Calculated properties

According to rVV10, otavite (cadmium carbonate) (+3% biaxial strain in the (0001) plane) has a calculated E_g (direct) of 3.168 eV. According to RPBE, SnC (P63mc) has a calculated E_g (direct) of 0.831 eV. At the DFT (PBEsol) level, Ca2OsH6 (Fm-3m) (+1% biaxial strain in the (110) plane) shows a calculated E_g (direct) of 2.627 eV. At the GW (G0W0@PBE) level, rubidium fluoride (RbF) (F-43m, No. 216) shows a calculated E_g (direct) of 8.425 eV. Experimentally, RbF (NaCl structure, Fm-3m) has a band gap of 10.3 eV. According to B3LYP, zirconium orthosilicate (ZrSiO₄) (F-43m, No. 216) (-1.5% biaxial strain in the (110) plane, other dimensions held) has a calculated E_g (direct) of 6.688 eV. At the PBEsol+D3(BJ) level, BaSrO2 (R-3m) (-3% biaxial strain in the (0001) plane) shows a calculated E_g (direct) of 2.286 eV. At the GW (G0W0@PBE) level, wurtzite magnesia (P6₃mc, No. 186) shows a calculated E_g (direct) of 5.557 eV. Experiment gives MgO (Fm-3m) a band gap of 7.8 eV (direct). According to HSEsol, BaSrTiPbO6 (Pmm2) (+2.4% biaxial strain in the (001) plane, other dimensions held) has a calculated E_g (direct) of 2.636 eV. According to HSE06@PBE, AlGaPSb (Pm) (on the lattice of AlGaPAs) has a calculated E_g (direct) of 0.889 eV. At the AM05 level, Sn₂CO₆ (C2, No. 5) shows a calculated E_g (direct) of 1.681 eV. According to DFT (PBEsol), tin(IV) nitride (Sn₃N₄) (P31c, No. 159) has a calculated E_g (direct) of 0.317 eV. Experiment gives Sn3N4 (γ, spinel, Fd-3m) a band gap of 1.6 eV (direct, approximate). At the HSE06@PBE level, In₂GeSiO₇ (Cm, No. 8) (+1% biaxial strain in the (010) plane) shows a calculated E_g (direct) of 4.223 eV.